According to MACE-MPA-0 (machine-learned potential), ZrCr₅Ga₂ intermetallic (P-4m2, no. 115) has a formation enthalpy of 0.02 eV atom⁻¹.

At the optB88-vdW level, Na₃LiH₄Se₄ (P1, no. 1) (remark: doubtful: it includes the strain energy of another functional's geometry) shows a formation enthalpy of -0.61 eV atom⁻¹.